{"compound": "bare TiN(100) versus amorphous Al2O3 with 7.2 OH per nm²", "system": "initial uptake of W(CO)6 after the inhibitor (dimethylamino)trimethylsilane (100 Pa; a layer with a one-molecule gap in each cell wherever it stays), precursor at 10 Pa", "method": "transition-state theory on optB88-vdW//r²SCAN+rVV10 (no better than guessing on published processes)", "remark": "r2SCAN+rVV10 missed its lab check on sticking probabilities; first steps on ideal surfaces, not a film's selectivity; one patch of a glass that a learned potential made; the limits are for a further step that takes 1 s or no time; the slab has a lower form; this approach missed its lab check on selectivity", "lower limit of lg(r_TiN(100)/r_Al₂O₃) at 150 °C": 10.4, "upper limit of the base-10 logarithm of the uptake rate on TiN(100) relative to Al₂O₃ at 150 °C": 12.9}